compound; system; method; remark; pre-reactive complex energy relative to the separated reactants (free molecule and empty glass) [eV]
Hf₂Si₂O₅N₂ (amorphous); reaction Si-O + H2 → Si-H + H-O of one molecule with one Si-O bond, at one 1.61 Å bond picked for a low transition state, with the attacked Si bonded to 3 O and 1 N, and the leaving O to 1 Si and 1 Hf at an angle of 97° to the bond; r2SCAN on r2SCAN+rVV10 geometries; "not checked against measurements; a learned potential made the glass; other bonds change too; the search is unsure in glasses with a metal"; 0.60
amorphous Nb2O5; reaction Nb-O + NH3 → Nb-NH2 + H-O of one molecule with one Nb-O bond, at one 1.86 Å bond picked for a low product, with the attacked Nb bonded to 5 O, and the leaving O to 2 Nb at an angle of 110° to the bond; PBE0-D3(BJ) on r2SCAN+rVV10 geometries; "not checked against measurements; a learned potential made the glass; other bonds change too; the search is unsure in glasses with a metal; counted from a lower form of the glass"; -0.95
Ga₂O₃ (amorphous); reaction Ga-O + H2S → Ga-SH + H-O of one molecule with one Ga-O bond, at one 1.91 Å bond picked for a low transition state, with the attacked Ga bonded to 5 O, and the leaving O to 3 Ga at angles of 120° and 121° to the bond; r2SCAN+rVV10; "not checked against measurements; a learned potential made the glass; the search is unsure in glasses with a metal"; -0.07
amorphous ZnSnO3; reaction Zn-O + NH3 → Zn-NH2 + H-O of one molecule with one Zn-O bond, at one 1.91 Å bond picked as typical, with the attacked Zn bonded to 4 O, and the leaving O to 2 Zn and 1 Sn at angles of 103° and 117° to the bond; PBE0-D3(BJ) on r2SCAN+rVV10 geometries; "not checked against measurements; a learned potential made the glass; other bonds change too; the search is unsure in glasses with a metal; includes a lasting rearrangement of the glass"; 1.23
GeSe₂ (amorphous); reaction Ge-Se + HCl → Ge-Cl + H-Se of one molecule with one Ge-Se bond, at one 2.4 Å bond picked for a low product, with the attacked Ge bonded to 4 Se, and the leaving Se to 2 Ge at an angle of 79° to the bond; r2SCAN+rVV10; "not checked against measurements; a learned potential made the glass"; -0.42
amorphous HfAl2O5; reaction Hf-O + H2 → Hf-H + H-O of one molecule with one Hf-O bond, at one 1.93 Å bond picked for a low transition state, with the attacked Hf bonded to 7 O, and the leaving O to 2 Hf at an angle of 150° to the bond; r2SCAN+rVV10; "not checked against measurements; a learned potential made the glass; the search is unsure in glasses with a metal"; 0.54
B/P co-doped amorphous silica (3 B and 2 P per 14 Si, Si₂₈B₆P₄O₇₅ supercell); reaction B-O + H2S → B-SH + H-O of one molecule with one B-O bond, at one 1.36 Å bond picked for a low product, with the attacked B bonded to 3 O, and the leaving O to 1 B and 1 Si at an angle of 149° to the bond; r2SCAN on r2SCAN+rVV10 geometries; "not checked against measurements; the glass is a bond-switching model"; 0.00
a-Si:H (10% H, H₁₂Si₁₀₈ cell); reaction Si-H + CH3OH → Si-OCH3 + H2 of one molecule with one Si-H bond, at one 1.5 Å bond picked for a low transition state, with the attacked Si bonded to H at 1.50, Si at 2.32, Si at 2.36 and Si at 2.37 Å, and the leaving H to 1 Si; PBE0-D3(BJ) on r2SCAN+rVV10 geometries; "not checked against measurements; a learned potential made the glass; other bonds change too; some cells of the glass have a lower form"; -0.44
amorphous SiOCN with 11% H (modelled as Si40O40N18C10H14); reaction Si-N + H2S → Si-SH + H-N of one molecule with one Si-N bond, at one 1.81 Å bond picked as typical, with the attacked Si bonded to 2 O and 2 N, and the leaving N to 3 Si at angles of 106° and 127° to the bond; PBE0-D3(BJ) on r2SCAN+rVV10 geometries; "not checked against measurements; the glass is a bond-switching model"; -0.45
amorphous GeSe; reaction Ge-Ge + H2 → Ge-H + H-Ge of one molecule with one Ge-Ge bond, at one 2.55 Å bond picked as typical, with the attacked Ge bonded to 2 Se and 2 Ge, and the leaving Ge to 3 Se and 1 Ge at angles of 105°, 115° and 132° to the bond; r2SCAN+rVV10; "not checked against measurements; a learned potential made the glass; includes a lasting rearrangement of the glass"; 0.47
Zn₂SiO₄ (amorphous); reaction Si-O + NH3 → Si-NH2 + H-O of one molecule with one Si-O bond, at one 1.63 Å bond picked for a low transition state, with the attacked Si bonded to 4 O, and the leaving O to 1 Si and 2 Zn at angles of 112° and 141° to the bond; r2SCAN on r2SCAN+rVV10 geometries; "not checked against measurements; a learned potential made the glass; other bonds change too; the search is unsure in glasses with a metal; includes a lasting rearrangement of the glass"; -0.59